At the r2SCAN+U shifted to the HSE06 gap level, Mg14MnFeO16 (magnesium manganese iron oxide) [Pmmm, No. 47] shows a refractive index at 589 nm for light polarized along a of 1.80, a b-axis refractive index at 589 nm of 1.81 and an index of refraction along c at a wavelength of 589 nm of 1.78. According to r2SCAN+rVV10 shifted to the HSE06 gap, Na2Ag2TiS4 (sodium silver titanium sulfide) [I-42m, No. 121] has a refractive index perpendicular to the c axis at 589 nm of 2.37 and an index of refraction along c at a wavelength of 589 nm of 2.22. According to r2SCAN shifted to the HSE06 gap, CsCuBe2F8 (cesium copper beryllium fluoride) [R-3, No. 148] has a refractive index perpendicular to the c axis at 589 nm of 1.58 and an index of refraction along c at a wavelength of 589 nm of 1.63. At the r2SCAN+rVV10 shifted to the HSE06 gap level, C20H22O6 [C2] shows a b-axis refractive index at 589 nm of 1.70, a n (λ = 589 nm, E at 7° to a) of 1.70 and a n(589 nm) nearly ⊥ ab of 1.78.